{"compound": "Li₂Ta₂SeTe₃", "space_group": "P3m1, no. 156", "method": "r2SCAN", "remark": "without LO-TO splitting", "maximum zone-center phonon frequency (no LO-TO splitting) [1/cm]": 364}
{"compound": "intermetallic Fe₃CoPtNi", "space_group": "P4mm, no. 99", "method": "PET-OMat-S (machine-learned potential)", "remark": "without LO-TO splitting", "maximum zone-center phonon frequency (no LO-TO splitting) [1/cm]": 249}